| Compound | Case | Method | Remark | Energy cost of removing a neutral hafnium atom with all atomic positions fixed [eV] |
|---|---|---|---|---|
| bare monoclinic HfO2(-111) | recoil ejection of Hf from the surface, kick 25° from the outward normal at a random open azimuth to the Hf atom, which has 6 Hf-O bonds to the surface and lies 0.91 Å below the highest atom, 1.31 nm² cell at 0 K | PBEsol on r2SCAN geometries | not checked against measurements | 24.70 |